Y₅PtZn₄ (P4/mmm), (110) slab, thickness t = 10.0 Å by r2SCAN => γ_surf 1.2 J/m2
ZrSnSe4 (Imm2), sheet, 2 layers by r2SCAN => computed electronic band gap 0.3 eV
SrYAgSe3 (C2/m) by DD-RSH-CAM => computed largest gap near E_F 1.770 eV, computed HOMO-LUMO energy gap ΔE_HL 1.770 eV
V₈W (I4/mmm), Mn(V) (14-fold site), on 1 of 24 sublattice sites by HSEsol => electronic DOS in a window of about ±0.4 eV centered on the Fermi energy 0.965 states/eV per atom
double perovskite Ba₂YNbO₆, (110) slab, thickness t = 11.9 Å by r2SCAN => ionization potential (IP) 5.4 eV
RhBiS2 (R-3m) by PBEsol => electronic DOS in a window of about ±0.4 eV centered on the Fermi energy 0.257 states/eV per atom
MgZr2In (I4/mmm), (100) surface, 8.7 Å film by r2SCAN => computed electronic band gap 0.0 eV
Sr₂Ir₃CuGa₄ (P4̄m2) by PET-MAD-S 1.6 (machine-learned potential) => elastic modulus C44 31.32 GPa, Hill-averaged Poisson ratio 0.380